DFT results

Compound & Space group & Case & Functional & Bulk modulus [GPa] & experiment \\
\hline
β-NaBH4 & P42/nmc & based on the r2SCAN crystal structure & RPA & 22 & bulk modulus = 22.2 GPa (tetragonal) \\